DFT results

According to r²SCAN, the (100) facet of tetragonal Ag₂CdSiO₄ (No. 82) has a surface energy of 0.6 J/m^2.
According to r²SCAN, the (101) facet of monoclinic ScTiN₂ (No. 12) has a surface energy of 1.4 J/m^2.
At the r²SCAN level, the (001) surface of La2SbO (P4/nmm) shows a surface energy of 0.6 J/m^2.
According to r²SCAN, the (010) facet of orthorhombic TiTa₂Mo (No. 71) has a surface energy of 2.4 J/m^2.